Computed values

## MgZnSe2 [P-4m2], Sb on Zn's site, an ordered alloy, in the growth that favours it most, with chemical potentials relative to the elements of 0 eV for Sb and -1.18 eV for Zn
r2SCAN+rVV10 with HSE06 band edges results
remark: not checked against measurements
formation energy with Fermi level at valence band top (charge +2): -0.56 eV
formation energy with Fermi level at valence band top (charge +1): -0.14 eV
formation energy with Fermi level at valence band top (charge 0): 1.86 eV
formation energy with Fermi level at valence band top (charge -1): 4.43 eV
formation energy with Fermi level at valence band top (charge -2): 7.67 eV
formation energy with Fermi level at valence band top (charge -3): 11.30 eV

## sinoite (disilicon dinitride oxide), defect pair of fluorine replacing oxygen and phosphorus replacing silicon, charge -1, spin 1/2, about C1 symmetry, nucleus: Si with 1 O at 1.63 Å and 3 N at 1.71 to 1.75 Å, 3.09 Å from the atom with the most spin
HSE06 hybrid DFT results
remark: this charge is never the stable one
net spin on the atom (in its Voronoi cell): 0.020 electrons
net s spin on the atom (in its PAW sphere): 0.009 electrons
net p spin on the atom (in its PAW sphere): 0.010 electrons
net d spin on the atom (in its PAW sphere): 0.001 electrons

## 4H-SiC [P63mc], Si on C's site next to Si on C's site, 4H polytype, charge +1, spin 1/2, on the hexagonal site of C and the hexagonal site of C, about Cs symmetry, nucleus: Si with 4 C at 1.86 to 1.89 Å, 3.75 Å from the atom with the most spin, mean of 2 alike
PBEsol on HSE06 geometries results
remark: the isotropic part lacks core polarization
isotropic ²⁹Si hyperfine coupling a: -3.06 MHz
axial ²⁹Si hyperfine coupling b (A∥ = a + 2b): -0.68 MHz

## Fd-3m Si_(1−x)Be_x with x = 0.781% (3.9×10²⁰ substitutional Be atoms per cm³), neutral dopants in a periodic supercell, undoped r2SCAN lattice parameters, without SOC
TASK on r2SCAN geometries results
remark: not checked against measurements
number of free holes per dopant: 2

## outward diffusion of O at the Al/Rh-terminated RhAl(110) surface, 1.3 O atoms/nm², from its most stable site 2.15 to 4.3 Å deep to that up to 2.15 Å deep
BEEF-vdW on rescaled rev-vdW-DF2 geometries results
remark: not checked against measurements
overall barrier (without zero-point energy): 0.15 eV

## wurtzite ZnS alloyed with Mg at 4.17% of the cation sites, cell and ions relaxed to zero stress, single Zn46Mg2S48 SQS cell
DFT-LDA results
remark: the same calculation in HSE06 missed its lab check
theoretical band gap (counting any defect levels): 2.23 eV

## wet-etch reaction in which aqueous HF2⁻ breaks the Si-Si bond of silicon modeled as a SiH2(SiH3)-SiH3 cluster, A-type (associative) path, +1 explicit H2O, 1 M etchant
LC-ωPBE-D3(BJ)/SMD//B3LYP-D4 results
remark: this method missed its lab check; the change with temperature is unreliable; with so few waters the barrier may be far off
log10 of the Eyring rate per bond in s⁻¹ (80 °C, 1 mol/L of etchant): -6.9

## Ti [P63/mmc], free-standing 1.07 nm diameter [0001] nanowire, 24 atoms per repeat
PBEsol on rescaled r2SCAN geometries results
remark: not checked against measurements
excess energy over the bulk crystal (0 K): 0.867 eV/atom
excess energy per nominal surface area (0 K): 2.19 J/m²